{"formula": "Ag2In2GaSn3", "sg": "C222", "case": "+2% biaxial strain in the (100) plane, other dimensions held", "xc": "DFT-r2SCAN", "remark": "doubtful", "density of states N(E) averaged over approximately E_F ± 0.2 eV [states/eV per atom]": 0.328}
{"formula": "Pd5CoSi3", "sg": "I-4m2", "xc": "DFT-PBEsol", "density of states N(E) averaged over approximately E_F ± 0.2 eV [states/eV per atom]": 0.349, "shear modulus (VRH average) [GPa]": 60.91, "E_VRH [GPa]": 164.8, "C11 [GPa]": 268.3, "C12 [GPa]": 158.6, "C13 [GPa]": 132.3}
{"formula": "HgKRbSb", "sg": "P63mc", "xc": "DFT-PBEsol", "density of states N(E) averaged over approximately E_F ± 0.2 eV [states/eV per atom]": 0.642, "structural energy difference relative to the P-6m2 form [meV per atom]": -1.29}
{"formula": "EuAg2Si2", "sg": "I4/mmm", "case": "+1.6% biaxial strain in the (110) plane", "xc": "DFT-r2SCAN", "density of states N(E) averaged over approximately E_F ± 0.2 eV [states/eV per atom]": 0.988, "degree of spin polarisation around E_F [%]": 73.08, "maximum local spin moment [μB]": 6.412}
{"formula": "K4Au4SnSi", "sg": "C2", "xc": "AM05", "density of states N(E) averaged over approximately E_F ± 0.2 eV [states/eV per atom]": 0.253}
{"formula": "1T-NbSe2", "xc": "N12-SX", "density of states N(E) averaged over approximately E_F ± 0.2 eV [states/eV per atom]": 0.436, "mean Fermi velocity ⟨v_F⟩ [10⁵ m/s]": 6.219}
{"formula": "CoRu3WTi3", "sg": "P4mm", "xc": "DFT-HSE06", "density of states N(E) averaged over approximately E_F ± 0.2 eV [states/eV per atom]": 0.243, "degree of spin polarisation around E_F [%]": 15.99, "maximum local spin moment [μB]": 1.940}
{"formula": "Zn2CuCdO4", "sg": "P2/m", "case": "at a pressure of 12 GPa", "xc": "DFT-PBEsol", "density of states N(E) averaged over approximately E_F ± 0.2 eV [states/eV per atom]": 0.454}